Task: estimate the rev-vdW-DF2 result for Nb_3 on clean β-Si₃N₄(0001) (lowest form found, unreacted with the surface) (remark: the same calculation in r2SCAN+rVV10 missed its lab check; a much lower form may have been missed; the program warned about an electronic state; the surface is metastable, as it has a lower form).
Answer: per-atom atomization energy of the supported cluster, to free atoms and the bare surface 7.05 eV